| Compound | Symmetry | Method | Result |
|---|---|---|---|
| Ag4Ba3Mg2Zn2 | P-3m1, No. 164 | r2SCAN | EFG tensor eigenvalue Vzz for Zn 6.58 ×10²¹ V/m²; zinc electric field gradient (EFG) asymmetry parameter 0.00; abs(CQ) for Zn 19.4 MHz; highest Zn NQR frequency 5.82 MHz |
| LiAgRuBr6 | P-31c | r2SCAN+rVV10 | mean atomic volume 24.9 Å³ per atom |
| C15H7FO2 | P-1, No. 2 | r2SCAN+rVV10 | elastic stiffness C44 8.2 GPa; elastic stiffness C55 5.9 GPa; elastic stiffness C66 4.9 GPa; elastic stiffness C14 -0.2 GPa; elastic stiffness C15 1.8 GPa; elastic stiffness C16 -0.8 GPa |
| CaGa2RhZn | I-4m2, No. 119 | r2SCAN | Ca 3d projected DOS at the Fermi level (states/eV per Ca atom) 0.40; Rh 4d projected DOS at the Fermi level (states/eV per Rh atom) 0.73; Zn 3d projected DOS at the Fermi level (states/eV per Zn atom) 0.019; Ga 4s projected DOS at the Fermi level (states/eV per Ga atom) 0.051; Ga 4p projected DOS at the Fermi level (states/eV per Ga atom) 0.50 |
| Mo2Ni3O11Se | P-1, No. 2 | r2SCAN+U | elastic stiffness C45 2.5 GPa; elastic stiffness C46 3.4 GPa; elastic stiffness C56 4.5 GPa |
| AuClHRb3 | P2_1/m, No. 11 | HSE06 | computed smallest direct band-gap energy Eg,dir 3.27 eV; bandgap calculated with spin–orbit coupling (SOC) 3.13 eV; computed min. direct gap (incl. SOC) 3.18 eV |
| CuScSe2 | P2/m | r2SCAN shifted to the HSE06 gap | RI at 589 nm (along b) 3.93; refractive index n for 589 nm light polarised at 34° to the c axis 4.06; refractive index for 589 nm light polarised at an angle of 33° to the a-axis 4.22 |
| Ac3Rb4Se8Y | R-3m, No. 166 | r2SCAN+rVV10 | number of 4p electrons per selenium atom in filled states 4.8; centroid of the occupied Se 4p PDOS (E_VBM = 0) -1.02 eV |